Crystal	System	Method	Remark	Result
bare Mo(110)	reaction Ru(EtCp)(dmpd) → Ru(EtCp)* + dmpd* (Ru(EtCp)(dmpd) = (2,4-dimethylpentadienyl)(ethylcyclopentadienyl)ruthenium), 1.12 nm² cell	RPBE//r2SCAN+rVV10	not checked against measurements	reaction energy to the adsorbed products, relative to the separated reactants -2.06 eV
reaction Ru(Me-amd)2(CO)2* + O* → Ru(Me-amd)2(CO)* + CO2* on Ru(10-15)	Me-amd: N,N'-dimethylacetamidinate	r2SCAN+rVV10//rev-vdW-DF2	this method puts whole depositions too far uphill	reaction energy E_rxn, non-interacting separate adsorbates -0.11 eV
OH-terminated amorphous SiO2 (4.1 OH nm⁻²)	reaction O-H* + HfCl4 → O-HfCl3* + HCl at a full inhibitor layer of trimethoxy(propyl)silane (bound by Si(nPr)(OMe)3 + H* → SiC5H13O2* + CH4O; 2.8 per nm²), 1.45 nm² of surface per supercell	ωB97M-V//r2SCAN+rVV10	not checked against measurements; one patch of a glass that a learned potential made; the slab has a lower form	reaction energy to the adsorbed products, relative to the separated reactants -0.38 eV